When Mg2Cd4SeSTe4 in Cm is calculated with revTPSS (remark: doubtful: it includes the strain energy of another functional's geometry), the formation energy is -0.6 eV per atom.
When ScNa2O6Br in R-3 is calculated with rVV10, the formation energy is -1.4 eV per atom.
We ran hybrid DFT (HSE06) on CsNaMg2As2 in P4mm and found that its formation energy is -0.7 eV per atom.
We ran DFT-PBEsol on Lu4TeS5 in Pm and found that its formation energy is -1.9 eV per atom.
When Au2AgSn2 in P3m1 is calculated with hybrid DFT (HSE06) (remark: doubtful: it includes the strain energy of another functional's geometry), the formation energy is 0.0 eV per atom.
When Zr2La2O5Te2 in I4/mmm is calculated with DFT-PBEsol, the formation energy is -2.9 eV per atom.
We ran DFT-PBEsol on IrNi3Ta2 in R-3m and found that its formation energy is -0.4 eV per atom.
When ZrSiO4 (phase not stated) is measured, the formation enthalpy is -484 kcal/mol, or -3.5 eV/atom (298 K). When ZrSiO4 in I-4m2 is calculated with DFT (LDA) (remark: doubtful: it includes the strain energy of another functional's geometry), the formation energy is -3.2 eV per atom.